First-principles data

- V$_5$Pd [P4/mmm]: WC (remark: doubtful: it includes the strain energy of another functional's geometry) formation enthalpy -0.09 eV per atom
- NbTaGe [P4/nmm]: LDA (remark: doubtful: it includes the strain energy of another functional's geometry) formation enthalpy -0.35 eV per atom
- ScHf$_3$C$_2$Se$_2$ [P3m1]: MACE-MPA-0 (machine-learned potential) formation enthalpy -1.22 eV per atom
- Rb$_2$LiAuH$_6$ [I4/mmm]: LDA (remark: doubtful: it includes the strain energy of another functional's geometry) formation enthalpy -0.27 eV per atom
- U$_2$N$_2$Te [P$\bar{3}$m1]: MACE-MPA-0 (machine-learned potential) formation enthalpy -1.33 eV per atom
- Sn$_3$WTe$_2$S$_2$Se$_4$ [Pm]: r²SCAN+rVV10 formation enthalpy -0.27 eV per atom
- Ni$_3$Fe [Pmmm]: HSE06 formation enthalpy -0.16 eV per atom
- Sc$_3$AlO [Pm$\bar{3}$m]: mBEEF formation enthalpy -1.52 eV per atom
- ordered In$_{0.375}$Al$_{0.625}$P$_{0.125}$As$_{0.875}$ [R3m]: MACE-MPA-0 (machine-learned potential) formation enthalpy -0.37 eV per atom
- Al$_2$In$_2$NPAs$_2$ [C2]: HSE06 (remark: doubtful: it includes the strain energy of another functional's geometry) formation enthalpy -0.40 eV per atom
- ZrMoS$_2$Te$_2$ [P$\bar{6}$m2]: PET-MAD-S 1.6 (machine-learned potential) (remark: doubtful: it includes the strain energy of another functional's geometry) formation enthalpy -0.73 eV per atom
- MgCd$_5$Se$_6$ [R3]: PBEsol formation enthalpy -0.66 eV per atom
- KScHfTiO6 [F-43m]: HSE06 (remark: doubtful: it includes the strain energy of another functional's geometry) formation enthalpy -2.81 eV per atom
- BaCdSbF [P4/nmm]: SevenNet-0 (machine-learned potential) formation enthalpy -1.80 eV per atom
- ordered In$_{0.4}$Ga$_{0.2}$Al$_{0.4}$N [I$\bar{4}$m2]: PET-OMAD-S (machine-learned potential) formation enthalpy -0.67 eV per atom
- Pb$_3$Mg$_2$S$_5$ [I4/mmm]: optB88-vdW (remark: doubtful: it includes the strain energy of another functional's geometry) formation enthalpy -1.01 eV per atom